Simulation summary

Ta$_2$WMoS$_8$ in Pmm2, -1% biaxial strain in the (010) plane
functional: r2SCAN+D3(BJ)
maximum distance from S to its first-shell neighbors: 2.454 angstrom
strain along the (010) plane normal: 0.220 %

C49 HfSi2 in Cmcm
functional: WC
DOS near E$_F$ (about ±0.2 eV): 0.258 states/eV per atom

Ta3SbO10 in Pmm2
functional: PBEsol
ΔH$_f$: -2.50 eV/atom

WMoO$_6$ in Amm2, +1.5% uniaxial strain along [010]
functional: PBE
volume: 14.6 A^3/atom

Cu$_2$NbN$_2$Br in P$\bar{6}$m2
functional: r²SCAN
DOS near E$_F$ (about ±0.2 eV): 0.667 states/eV per atom

BiSb$_3$Se$_2$Te$_4$ in R3m, -4.5% biaxial strain in the (0001) plane
functional: PBE+D3(BJ)
elastic strain energy: 32.13 meV/atom
average in-plane stress (tensile positive): -3.907 GPa

maricite sodium manganese phosphate in Pnma, -1.5% biaxial strain in the (100) plane, other dimensions held
functional: r2SCAN+rVV10
remark: not the ground state
magnetic moment: 0.71 μ_B/atom

CaH2 in Fm-3m
functional: r²SCAN
calculated bandgap energy: 0.51 eV

SnSi2 in Imm2
functional: PBE
volume: 25.2 A^3/atom

CoNi$_3$Si$_8$ in R$\bar{3}$m
functional: CHGNet 0.3.0 (machine-learned potential)
volume: 13.1 A^3/atom

In$_3$Al$_5$N$_8$ in P3m1
functional: PBEsol
lattice parameter along the a axis: 3.260 angstrom
lattice parameter c: 21.33 angstrom
density ρ: 5.002 g/cm³
mean nearest-neighbour (NN) spacing: 1.940 angstrom
shortest Al nearest-neighbour distance: 1.872 angstrom
maximum distance from Al to its first-shell neighbors: 1.964 angstrom

LaCeH$_6$ in R$\bar{3}$m
functional: PBE
magnetic moment: 0.13 μ_B/atom